## InCuAuY in F-43m, (110) facet, 4.8 Å film
HSE06 hybrid DFT results
work function: 3.61 eV

## Rh₂YCa in P4/mmm, (110) facet, 9.5 Å film
DFT-LDA results
work function: 3.03 eV